Calculated properties

Compound & Space group & System & Method & Remark & Result \\
\hline
amorphous In-Ga-Zn oxide (In:Ga:Zn = 1:3:6) & - & O atom (bonded to 4 Zn; 3.93 Å from the defect) at interstitial H (charge -1; as a hydroxyl; nearest metals Zn at 2.3 Å, Zn at 2.4 Å, Ga at 2.6 Å, Zn at 2.6 Å and In at 3.0 Å) & r2SCAN & such values missed their lab check; a learned potential made the glass; metals trap two of the electrons, and in HSE06 such forms are almost never as stable as charge +1; includes a lasting rearrangement of the glass; the sign means little, as η is near 1 & ¹⁷O C_Q -1.58 MHz; η$_{Q}$ 0.96 \\
gas-phase ligand exchange Cu(iPr-amd) + SiH2Cl2 → CuH + SiHCl2N(C(CH3)(NCH(CH3)2))(CH(CH3)2) & - & iPr-amd: N,N'-diisopropylacetamidinate & PBE0-D3(BJ)//ωB97X-D3(BJ) & not checked against measurements & reaction enthalpy ΔH$_{r}$ (298 K) -34.9 kJ/mol \\
amorphous mixed oxide of indium, gallium and zinc in the atomic proportions 1:4:1 & - & O atom (bonded to 3 Ga; 2.67 Å from the defect) at an O vacancy (charge 0; the missing O was bonded to 3 Ga; nearest metals Ga at 1.5 Å, Ga at 1.6 Å, Ga at 2.6 Å, Ga at 3.5 Å and Zn at 3.5 Å) & LAK on r²SCAN geometries & such values missed their lab check; a learned potential made the glass & ¹⁷O C_Q 6.31 MHz \\
gas-phase ligand-exchange reaction TaHF$_{4}$ + AlH$_{3}$ → TaH$_{2}$F$_{3}$ + AlH$_{2}$F & - & - & r²SCAN-D4//ωB97X-D3(BJ) & not checked against measurements & reaction enthalpy ΔH$_{r}$ (298 K) 3.4 kJ/mol \\
WC & P-6m2 & interstitial Os & r2SCAN & - & QTAIM atomic charge q(Os) -0.36 e; Os magnetic moment 0 μ_B; Ω$_{rel}$ 24.2 Å³; minimum Os-C distance 1.84 angstrom; minimum Os-W distance 2.34 angstrom \\
tetragonal GeO$_{2}$ & - & nitrogen–nitrogen defect pair (N$_{O}$–N$_{O}$), charge -1, spin 1/2, about C1 symmetry & PBEsol on HSE06 geometries & - & net spin magnetization summed over all Ge sites -0.01 electrons; net spin magnetization summed over all N sites 0.85 electrons; net spin magnetization summed over all O sites 0.16 electrons \\
SiC & No. 186 & Sn_Si at the Si core of the vacancy-type Frank partial dislocation, 4H polytype, Burgers vector 1/4[0001], line along ⟨11-20⟩, fault plane (0001), lowest core structure found, one defect per 12.3 Å of line & dielectric-dependent r²SCAN hybrid on r²SCAN geometries & the same calculation in r2SCAN missed its lab check in Si & binding energy to the dislocation in charge state 0 (positive = attractive) 1.39 eV \\
the reaction AlH(CH3)2* → AlH(CH3)* + CH3* on Al-terminated RuAl(100) precovered with 13.0 F per nm² & - & 1.07 nm² cell & RPBE//rev-vdW-DF2 & the surface itself rearranges; the barrier may be too high, as the path starts above the reactants' lowest state; the saddle has no imaginary mode on a rigid slab; the layer rearranges into a higher form than its reference, and a lower one may exist; the saddle is mainly another motion than the bond's breaking & E$_{TS}$ − E$_{IS}$, with the adsorbed reactant as initial state 1.64 eV \\